{"formula": "orthorhombic PdAg5", "sg": "Cmmm, No. 65", "xc": "hybrid DFT (HSE06)", "density of states within about 0.4 eV of the Fermi energy [states/eV per atom]": 0.227}